{"compound": "monoclinic Ga2O3", "system": "Be–Be complex (Be(Ga)–Be(Ga)), charge -1, spin 1/2, on the Ga site with 4 O at a mean 1.84 Å and the Ga site with 4 O at a mean 1.84 Å, about Cs symmetry, nucleus: Ga with 6 O at 1.92 to 2.12 Å, 2.12 Å from the atom with the most spin", "method": "PBEsol on HSE06 geometries", "remark": "the sign means little, as η is near 1", "⁶⁹Ga quadrupole coupling constant [MHz]": 12.8}
{"compound": "wurtzite GaN", "system": "N–Mn complex (N(i)–Mn(Ga)), charge +1, spin 2, about Cs symmetry, nucleus: Ga with 4 N at 1.89 to 1.91 Å, 3.54 Å from the atom with the most spin", "method": "PBEsol on HSE06 geometries", "remark": "a state with opposed spins is lower; not HSE06's ground state", "⁶⁹Ga quadrupole coupling constant [MHz]": 32.8, "Voronoi spin population of the atom [electrons]": -0.002}